Computed values

Ba2AuSb2 (C2/m, no. 12) by r2SCAN+rVV10 -> interband ε2 at 3 eV 9.6, interband ε2 at 5 eV 7.4
TiV2Ru (Immm, no. 71) by r2SCAN meta-GGA -> interband ε2 at 0.5 eV 29, interband ε2 at 0.75 eV 27, interband ε2 at 1 eV 31, interband ε2 at 1.25 eV 40, interband ε2 at 1.5 eV 34, interband ε2 at 2 eV 33